r2SCAN meta-GGA predicts that Ce1 O2 in Fm3̄m (fluorite structure, uniaxial tension along [110], all other stress components relaxed) has a distance between the Ce-O neighbours that the load stretches most (at 12.5% tensile strain) of 2.544 Å.